4H-silicon carbide, Fe dopant on a Si site, 4H polytype, charge +1, spin 3/2, on the hexagonal site of Si, about C3v symmetry, nucleus: C with 3 Si at 1.87 to 1.88 Å and 1 Fe at 1.94 Å, 1.94 Å from the atom with the most spin by PBEsol on HSE06 geometries (remark: the ground state is unsure; not a gapped ground state in this method) -> A_iso(¹³C) 9.42 MHz, dipolar part of the ¹³C hyperfine interaction, (A∥ − A_iso)/2 4.78 MHz, N↑ − N↓ in the atom's Voronoi cell 0.188 electrons
carbon (C) in Fd-3m, N–H complex (N(C)–H(i)), charge +1, spin 1/2, about C3v symmetry, nucleus: C with 4 C at 1.51 to 1.55 Å, 4.3 Å from the atom with the most spin, mean of 3 alike by PBEsol on HSE06 geometries -> A_iso(¹³C) 5.12 MHz, dipolar part of the ¹³C hyperfine interaction, (A∥ − A_iso)/2 0.73 MHz, N↑ − N↓ in the atom's Voronoi cell 0.005 electrons